Calculated properties

At the LAK on r2SCAN geometries level, an In atom (neighbours O at 2.01, 2.05, 2.18 and 2.28 Å; nearest metal Ga at 2.94 Å; 5.08 Å from the defect) at an O vacancy holding one H (charge 0; as H on metal; the missing O was bonded to 2 Ga and 1 Zn; nearest metals Ga at 1.7 Å, Zn at 2.0 Å, Ga at 2.3 Å, Zn at 3.0 Å and Zn at 3.4 Å) in low-density a-InGaZnO4 (ρ = 5.24 g/cm³) (remark: a learned potential made the glass; it may ionize in a larger cell; this form is never the stable one in HSE06) shows a net s spin on the atom (in its PAW sphere) of 0.049 electrons, a net p spin on the atom (in its PAW sphere) of 0.056 electrons and a net d spin on the atom (in its PAW sphere) of 0.017 electrons.